First-principles data

## triclinic Al5K2Sb3O16 in P1, no. 1
the RPA on the volume (on PBEsol's orbitals) results
RPA equilibrium volume: 11.29 Å³ per atom

## tetragonal barium ditelluride in I4/mcm, no. 140
HSE06 results
computed E_gap: 1.1 eV

## tetragonal MgBaN2H2 in I4/mcm, no. 140
HSE06 results
computed lowest direct bandgap: 3.10 eV
theoretical density: 4.46 g/cm3
energy above the convex hull of competing phases: 63 meV/atom

## tetragonal lithium boron nitride in I-42d, no. 122
HSE06 results
computed E_gap: 4.6 eV